Simulation summary

| Compound | System | Functional | Remark | Density of states within about 0.2 eV of the Fermi level [states/eV per atom] |
|---|---|---|---|---|
| TaWGe2Si2 | (100)-oriented film, about 8 Å thick (on the ordered crystal's own axes), with C for the outermost Ge | rev-vdW-DF2 | doubtful | 0.519 |